Simulation summary

[PBE] orthorhombic Pb2SnTiO6 [Pmm2, No. 25]: calculated bandgap = 2.0 eV